Computed values

According to DFT-PBEsol, As4 B2 In3 Sb1 [#1] has a computed HOMO-LUMO gap of 0.000 eV.
According to N12, Al1 Ga5 In1 Sb7 [#8] has a computed HOMO-LUMO gap of 0.000 eV.
According to DFT-HSE06, As substituting for Se (next to 2 Ag, 3 Ca and 1 Y) in Ca2YAgSe4 [P2/m] (1 in 16) has a computed HOMO-LUMO gap of 0.000 eV.
At the HSE12s level, stannite Cu₂CdSnS₄ shows a computed HOMO-LUMO gap of 1.308 eV.
At the DFT-HSE06 level, substitutional Cd on the Ga site (CdGa) in Al1 Ga1 Sb2 [#29] (1 in 8) shows a computed HOMO-LUMO gap of 0.000 eV.
According to optB88-vdW, substitutional P on the Se site (PSe) (site 5 of 5) in Hf1 Pt2 S1 Se5 [#156] (1 in 20) has a computed HOMO-LUMO gap of 0.000 eV.
According to HSEsol, CuCo2As2O8 [P-1] has a computed HOMO-LUMO gap of 2.605 eV and a largest atomic spin magnetic moment of 2.663 Bohr magnetons.
According to vdW-DF2, a neutral As vacancy (site 1 of 4) in Ga4BAs4Sb [R3m] (40-atom cell) (remark: doubtful: the moment doesn't fit the electron count, so bands are partly filled on this k-mesh) has a computed HOMO-LUMO gap of 0.000 eV.
According to DFT-PBEsol, substitutional N on the P site (NP) (next to 3 Ga and 1 In) in As2 Ga3 In1 P2 [#160] (1 in 8) has a computed HOMO-LUMO gap of 0.000 eV.
According to DFT-HSE06, substitutional Sb on the Te site (SbTe) in As1 Te1 Y1 [#62] (1 in 8) has a computed HOMO-LUMO gap of 0.000 eV.
At the vdW-DF3-opt1 level, Sb substituting for Te (next to 3 Cd and 1 Zn) in CdZn3Se2Te2 [P3m1] (25% Sb) shows a computed HOMO-LUMO gap of 0.000 eV.
At the DFT-HSE06 level, substitutional Co on the Ti site (CoTi) in TiO₂-II [#60] (12.5% Co) shows a computed HOMO-LUMO gap of 1.760 eV, a cell spin magnetic moment of 1 Bohr magnetons and a largest atomic spin magnetic moment of 1.015 Bohr magnetons.
According to GFN1-xTB (tight binding), substitutional Sn on the Si site (SnSi) (site 13 of 13) in C1 Ge2 Si13 [#8] (1 in 39) has a computed HOMO-LUMO gap of 0.088 eV.
At the HISS level, substitutional Sb on the Si site (SbSi) in Ag2 Be1 S4 Si1 [#82] (1 in 5) shows a computed HOMO-LUMO gap of 0.958 eV, a cell spin magnetic moment of 1 Bohr magnetons and a largest atomic spin magnetic moment of 0.140 Bohr magnetons.
At the TM level, W substituting for V in VSe [Cmcm] (1 in 16) shows a computed HOMO-LUMO gap of 0.126 eV.
At the DFT-HSE06 level, substitutional Bi on the Cu site (BiCu) in Cu2 Na3 O6 Sb1 [#12] (1 in 6) (remark: not the ground state) shows a computed HOMO-LUMO gap of 0.000 eV, a cell spin magnetic moment of 4 Bohr magnetons and a largest atomic spin magnetic moment of 0.736 Bohr magnetons.